When the (10$\bar{1}$0) Sn$_2$NiPd surface [P$\bar{3}$m1] (13.9 Å film) is calculated with BEEF-vdW, the work function is 4.39 eV. We ran r2SCAN on CuCo$_2$Ti$_2$ [P4/mbm] and found that its a-axis lattice constant is 6.747 Å, its lattice parameter c is 2.846 Å, its ρ$_{calc}$ is 7.106 g/cm³, its avg. NN distance r$_{NN}$ is 2.426 Å and its average distance from Ti to its 6 nearest neighbors is 2.448 Å. We ran PBEsol on In$_2$Pd$_2$RuMg$_3$Ge [Amm2] and found that its density of states N(E) averaged over approximately E$_F$ ± 0.4 eV is 0.392 states/eV per atom, its G$_H$ is 39.90 GPa, its E$_{VRH}$ is 105.6 GPa, its ω$_{max}$(Γ) of the simulation cell is 273.3 1/cm, its enthalpy of mixing ΔH$_{mix}$ from the P$\bar{6}$2m end members Mg$_3$RuPd$_2$Ge$_3$ and Mg$_3$RuPd$_2$In$_3$ is -11.79 meV/atom and its Poisson's ratio (Hill) is 0.324. When a palladium substitutional on manganese in L12 Ni$_3$Mn (1 in 8) is calculated with AM05 (remark: doubtful: it includes the strain energy of another functional's geometry), the substitution energy E$_{sub}$ is 0.88 eV. When a neutral missing oxygen atom (next to 5 Mg and 1 Ni) in NiCoMg$_6$O$_8$ [P4/mmm] (32-atom cell) is calculated with r2SCAN, the average outward relaxation of the first-neighbor shell around the defect is 0.002 Å and the maximum atomic displacement in the host lattice is 0.229 Å. We ran r2SCAN on the (001) Co$_3$Si surface [Cmcm] (3.6 Å film) and found that its density of states N(E) averaged over approximately E$_F$ ± 0.2 eV is 0.553 states/eV per atom, its spin polarisation in the vicinity of the Fermi level is -55.13 % and its max. atomic spin moment m$_s$ is 2.002 Bohr magnetons. We ran PBEsol on In$_5$NAs$_3$Sb [Cm] and found that its theoretical E$_{gap}$ is 0.00 eV. We ran PET-MAD-S 1.6 (machine-learned potential) on Ga$_5$YLa$_4$ [P4/mmm] (remark: doubtful: it relaxed to a cell whose proportions differ from the given one's by over 8%) and found that its bulk modulus K is 44 GPa. When a sheet of BiTe2 [C2/m] (3 layers) is calculated with rVV10, the theoretical lowest direct band-gap energy E$_{dir}$ is 0.437 eV. We ran r2SCAN on Ru substituting for Fe (site 1 of 2) in Fe6AlGe [P-6m2] (1 in 18) and found that its a-axis lattice constant is 5.205 Å, its lattice parameter c is 4.241 Å, its average bond length at the dopant site (12 nearest neighbors) is 2.614 Å and its per-atom volume change ΔV/V$_0$ is 0.846 %. When the (001) surface of SrAg2AlSe4 [I222] (11.7 Å film) is calculated with PBEsol, the work function is 5.65 eV. When the (010) ordered Zr$_{0.75}$Ti$_{0.25}$O$_2$ surface [Cmmm] (10.2 Å film) is calculated with SG4, the ionization potential (IP) is 6.58 eV. When an aluminum substitutional on silicon (site 10 of 10) in Sn$_2$Si$_5$ [P1] (1 in 20) is calculated with SevenNet-0 (machine-learned potential), the substitution energy E$_{sub}$ is 0.16 eV. We ran rVV10 on a neutral missing tungsten atom (site 2 of 2) in TaW$_2$VS$_8$ [P3m1] (36-atom cell) and found that its average outward relaxation of the first-neighbor shell around the defect is 0.021 Å and its maximum atomic displacement in the host lattice is 0.334 Å. When MgZn3O4 [I4/mmm] is calculated with mBEEF (remark: doubtful: it includes the strain energy of another functional's geometry), the E$_f$ is -1.84 eV atom⁻¹. When the (100) surface of Ag3PTe4 [Pmn21] (4.3 Å film) is calculated with HSE06, the avg. NN distance r$_{NN}$ is 2.528 Å, the slab thickness between the outermost nuclei is 4.139 Å and the shortest interatomic contact is 2.409 Å.